Simulation summary

trigonal Hf2Sn3S2Se8 (#156) by SevenNet-l3i5+D3(BJ) (machine-learned potential) → formation energy -0.80 eV per atom
trigonal Rb3ErV2O8 (#164), under biaxial strain of -1.2% in the (11-20) plane by CHGNet 0.3.0 (machine-learned potential) (remark: not the ground state) → volume 18.0 Å³ per atom